Computed values

Compound & Symmetry & System & Functional & Remark & Result \\
\hline
Ba2ErCl7 & P21/c & (010)-oriented surface, outermost layer Cl, subsurface Ba & r²SCAN+rVV10 & - & surface energy per unit area 0.48 J/m^2 \\
anorthite (CaAl2Si2O8) & P-1 & B-on-Si substitution (B_Si), site 2i at 0.4 0.76 0.45, in the growth that favours it most & r²SCAN with HSE06 band edges & further charges may be stable & defect formation energy E^f for a mid-gap Fermi level 0.94 eV \\
G-phase Ti6Ni7Al16 & - & (100)-oriented surface, outermost layer 4 Al, subsurface Ti & r2SCAN meta-GGA & - & workfunction 4.29 eV \\
RbBe2P3O10 & C2/c & F-on-O substitution (F_O), site 8f at 0.17 0.07 0.86, in the growth that favours it most & r²SCAN with HSE06 band edges & - & defect formation energy E^f for a mid-gap Fermi level 1.29 eV \\
GdY15O24 & C2 & (110)-oriented surface, outermost layer YO3, subsurface 2 Y, from the bulk band edges & HSE06 hybrid DFT & - & valence band maximum below the vacuum level 5.80 eV \\
RhSi & P21/c & (010)-oriented surface, outermost layer RhSi, subsurface RhSi & r2SCAN meta-GGA & - & displacement of surface silicon atoms away from the middle of the slab -0.19 Å; displacement of surface rhodium atoms away from the middle of the slab -0.16 Å \\
Mg2ZnTe3 & Cc & antisite Te on the Zn sublattice (Te_Zn) & r²SCAN+rVV10 with HSE06 band edges & - & luminescence band width at room temperature for capture of a hole by the defect with charge -1 0.51 eV \\
Hf2TiS6 & C2/m & Al-on-Ti substitution (Al_Ti), in the growth that favours it most & r²SCAN+rVV10 with HSE06 band edges & - & defect formation energy ΔH_D,q (q = +1, E_F = E_V) 1.52 eV; defect formation energy ΔH_D,q (q = 0, E_F = E_V) 1.25 eV; defect formation energy ΔH_D,q (q = -1, E_F = E_V) 1.26 eV \\